DFT results

* Li4N7Y2Zr3 [P-3m1]: r²SCAN bulk modulus B 161 GPa
* BeCu [Pm-3m]: GGA-PBEsol bulk modulus B 157 GPa